Calculations on a neutral antimony vacancy in SrZn₂Sb₂ (P3̄m1) (30-atom supercell, elemental reference states) with DFT-PBEsol yield a defect formation energy of 2.2 eV.

Calculations on zirconium orthogermanate (F222) with DFT-PBEsol yield an average electronic part of the relative permittivity of 4.423 and a static refractive index n(0) averaged over directions of 2.103.

With PBE0@PBE, we obtain for a two-dimensional structure of WMoS₄ (Cm) (2-layer stack) (remark: doubtful) an electron affinity of 3.5 eV.

Calculations on a neutral manganese vacancy in pyrochlore Y₂Mn₂O₇ (supercell size: 44 atoms) with DFT-PBEsol yield a calculated largest spacing between adjacent energy levels near the Fermi level of 0.626 eV and a calculated E_gap (HOMO-LUMO) of 0.000 eV.

Calculations on the Mn₃Ir (0001) surface (P6₃/mmc) (film thickness 4.0 Å) with DFT-PBE (remark: doubtful: it includes the strain energy of another functional's geometry) yield a specific surface energy of 2.6 J/m².

With PET-OMAD-S (machine-learned potential), we obtain for WSnTe₄ (Imma) an atomic volume of 31 A^3/atom.

With DFT-PBE, we obtain for HfZrCrN3 (P3m1) a density of states within about 0.4 eV of the Fermi energy of 0.302 states/eV per atom and a max. atomic spin moment m_s of 1.857 μB.

With DFT-PBEsol, we obtain for the Ti₃CN₂ (001) surface (I4/mmm) (film thickness 19.1 Å) a mean nearest-neighbour (NN) spacing of 2.088 Å, a film thickness t from the outermost nuclear positions of 17.08 Å and a minimum nearest-neighbour distance of 2.005 Å.

In the lab, InSb (F-43m) shows an ionisation energy of 4.77 eV (photothreshold). With rev-vdW-DF2, we obtain for the wurtzite indium(III) antimonide (112̄0) surface (film thickness 6.9 Å) an ionisation energy of 5.1 eV.

With DFT-r2SCAN, we obtain for Al2AsP (P-4m2) a highest Γ-point phonon frequency of the simulation cell of 416.3 1/cm and an enthalpy of mixing ΔH_mix from the F4̄3m end members AlP and AlAs of 6.905 meV/atom.

Calculations on the TiMoC (112̄0) surface (P3m1) (film thickness 7.5 Å) with DFT-PBE yield a work function Φ of 3.5 eV.

With DFT-PBEsol, we obtain for CoPtB (Fmmm) a max. atomic spin moment m_s of 1.032 μB.